Crystal, Symmetry, System, Functional, Remark, Result
hafnon (hafnium orthosilicate), -, hafnium-site iridium (Ir_Hf), r2SCAN meta-GGA, this charge state isn't settled, minimum Ir–O interatomic distance in charge state -1 2.04 Å; displacement of Ir from the lattice site in charge state -1 0.45 Å; minimum Ir–O interatomic distance in charge state -2 2.09 Å; displacement of Ir from the lattice site in charge state -2 0.46 Å; minimum Ir–O interatomic distance in charge state -3 2.08 Å; displacement of Ir from the lattice site in charge state -3 0.69 Å
Aurivillius-phase SrBi2Ta2O9, Cmc21, Ir on Bi's site, HSE06 hybrid DFT, -, minimum Ir–O interatomic distance in charge state -2 2.03 Å; displacement of Ir from the lattice site in charge state -2 1.11 Å